r2SCAN gives BaSr₃Hf₄Ge₄O₂₀ (space group P2, No. 3) a density of 6.30 g/cc, a formation energy with respect to competing phases of 4 meV per atom and a crystal binding energy relative to isolated atoms of 6.29 eV atom⁻¹.